First-principles data

crystal  space group  functional  atomic volume [Å^3/atom]
BiZnCaF  P4/nmm, tetragonal  LDA  19.6
ZnCdIn4O8  F-43m  PBE  13.9
zinc-blende SiGe  F-43m  LDA  20.6
LiSi2N3  Cmc21  optB88-vdW  10.0